Calculated properties

- Sc4SeS5 (C2/m), (001) surface, ending in half a plane of S over S and Sc: DFT (r2SCAN) outer atoms move out from slab middle (S) -0.18 Å
- lead zirconium oxide (PbZrO4) (I41/a, no. 88), (112)-oriented surface, terminated by 2 O, with O beneath: DFT (r2SCAN) outer atoms move out from slab middle (O) -0.03 Å
- ScGe2TaO8 (I-4m2), (100) surface, ending in O over O and ScGe2TaO4: DFT (r2SCAN) outer atoms move out from slab middle (O) -0.13 Å
- zirconium carbide (Zr5C4) (R-3m, no. 166), (0001)-oriented surface, Zr-terminated, with C beneath: DFT (r2SCAN) outer atoms move out from slab middle (Zr) -0.01 Å
- AlVSbO6 (P42nm), (100) surface, ending in 3 O over AlVSb: r2SCAN+U outer atoms move out from slab middle (O) 0.10 Å
- barium tin antimonide (BaSnSb2) (I4/mcm, no. 140), (101)-oriented surface, Sb-terminated, with BaSn beneath: r2SCAN+rVV10 outer atoms move out from slab middle (Sb) 0.05 Å
- CaMg2F6 (C2/m), (20-1) surface, ending in F over Mg: DFT (r2SCAN) outer atoms move out from slab middle (F) -0.02 Å
- Nb2AlC MAX phase, (10-10)-oriented surface, terminated by half a layer of C, with Nb2Al beneath: DFT (r2SCAN) outer atoms move out from slab middle (C) -0.14 Å
- lacunar spinel GaV4S8 (F-43m, no. 216), (100)-oriented surface, terminated by 4 S, with 2 V beneath: DFT (r2SCAN) outer atoms move out from slab middle (S) 0.05 Å
- β-gallium monosulfide (P63/mmc, no. 194), (0001)-oriented surface, S-terminated, with Ga beneath: r2SCAN+rVV10 outer atoms move out from slab middle (S) 0.00 Å
- scheelite-type calcium wolframate, (101)-oriented surface, CaO-terminated, with O beneath: DFT (r2SCAN) outer atoms move out from slab middle (O) 0.16 Å, outer atoms move out from slab middle (Ca) -0.30 Å
- CoAl6 intermetallic (Cmcm, no. 63), (110)-oriented surface, Al-terminated, with 2 Al beneath: DFT (r2SCAN) outer atoms move out from slab middle (Al) -0.17 Å
- Y2Ni2Ga intermetallic (Immm, no. 71), (001)-oriented surface, Y-terminated, with Ni2Ga beneath: DFT (r2SCAN) outer atoms move out from slab middle (Y) -0.16 Å
- cadmium beryllium telluride (CdBeTe2) (I-42d, no. 122), (102)-oriented surface, Te-terminated, with Cd2Be2Te2 beneath: r2SCAN+rVV10 outer atoms move out from slab middle (Te) 0.18 Å
- CsHg intermetallic (P-1, no. 2), (100)-oriented surface, Cs-terminated, with Cs and Hg beneath: DFT (r2SCAN) outer atoms move out from slab middle (Cs) 0.07 Å
- barium magnesium arsenide (Ba2MgAs2) (Cmc21, no. 36), (100)-oriented surface, Ba2MgAs2-terminated, with Ba2MgAs2 beneath: r2SCAN+rVV10 outer atoms move out from slab middle (Mg) -0.08 Å
- NaAgF4 (I4/mcm), (100) surface, ending in 2 F over NaAg: DFT (r2SCAN) outer atoms move out from slab middle (F) -0.06 Å
- palladium tin silicide (Pd5SnSi) (P4/mmm, no. 123), (100)-oriented surface, terminated by half a layer of Pd2Sn, with Pd3Si beneath: DFT (r2SCAN) outer atoms move out from slab middle (Pd) -0.14 Å, outer atoms move out from slab middle (Sn) -0.10 Å
- manganese niobium oxide (MnNb3O6) (C2/m, no. 12), (10-1)-oriented surface, terminated by 4 O, with half a layer of Mn and Nb beneath: DFT (r2SCAN) outer atoms move out from slab middle (O) -0.11 Å
- Al10Ge2O19 (Cmc21, no. 36), (110)-oriented surface, AlO2-terminated, with AlO, AlO2 and AlO2 beneath: DFT (r2SCAN) outer atoms move out from slab middle (Al) -0.07 Å
- full-Heusler Fe2VSi, (110)-oriented surface, Fe2VSi-terminated, with Fe2VSi beneath: DFT (r2SCAN) outer atoms move out from slab middle (Fe) 0.03 Å, outer atoms move out from slab middle (Si) 0.00 Å, outer atoms move out from slab middle (V) -0.06 Å
- orthorhombic MnFeP, (100)-oriented surface, Mn-terminated, with Fe beneath: DFT (r2SCAN) outer atoms move out from slab middle (Mn) -0.32 Å
- In2TeSe4 (I4/m, no. 87), (110)-oriented surface, terminated by half a layer of Te, with Se beneath: r2SCAN+rVV10 outer atoms move out from slab middle (Te) -0.42 Å
- W3Mo (P2/m), (001) surface, ending in half a plane of Mo over W: DFT (r2SCAN) outer atoms move out from slab middle (Mo) -0.22 Å
- barium nickel sulfide (BaNi2S4) (P21/m, no. 11), (010)-oriented surface, terminated by half a layer of NiS2, with BaNiS2 beneath: DFT (r2SCAN) outer atoms move out from slab middle (S) 0.02 Å, outer atoms move out from slab middle (Ni) -0.36 Å
- K3CeP2S8 (P21/c, no. 14), (100)-oriented surface, P-terminated, with 2 S beneath: r2SCAN+rVV10 outer atoms move out from slab middle (P) -0.30 Å
- beta-molybdic anhydride (P21/c, no. 14), (102)-oriented surface, O-terminated, with MoO beneath: DFT (r2SCAN) outer atoms move out from slab middle (O) 0.83 Å
- thallium silver selenide (TlAgSe) (Pnma, no. 62), (001)-oriented surface, Tl-terminated, with Se beneath: DFT (r2SCAN) outer atoms move out from slab middle (Tl) -0.32 Å
- rubidium zirconium molybdenum oxide (Rb2ZrMo3O12) (C2/c, no. 15), (100)-oriented surface, O-terminated, with O and Rb beneath: DFT (r2SCAN) outer atoms move out from slab middle (O) -0.05 Å
- Zn2V2O7 (P-1), (001) surface, ending in 2 O over Zn: DFT (r2SCAN) outer atoms move out from slab middle (O) 0.21 Å
- zirconium iron germanide (ZrFe6Ge4) (R-3m, no. 166), (0001)-oriented surface, Ge-terminated, with 3 Fe beneath: DFT (r2SCAN) outer atoms move out from slab middle (Ge) 0.17 Å
- orthorhombic caesium perrhenate, (101)-oriented surface, O-terminated, with O, Re, O, ReO2, 2 O and Cs beneath: DFT (r2SCAN) outer atoms move out from slab middle (O) -0.18 Å